Computed values

At the DFT-r2SCAN level, Fr4RhO5 in I4 shows an electrons per atom (filled shells, Rh 4d) of 6.6, a band centre from the valence band top (filled shells, Rh 4d) of -4.50 eV, an electrons per atom (filled shells, O 2p) of 5.0 and a band centre from the valence band top (filled shells, O 2p) of -1.99 eV.